Calculated properties

We ran optB86b-vdW on the (110) surface of MgRuNiAl in F-43m (12.6 Å film) (remark: doubtful) and found that its electronic density of states near the Fermi level (within about 0.2 eV) is 0.660 states/eV per atom.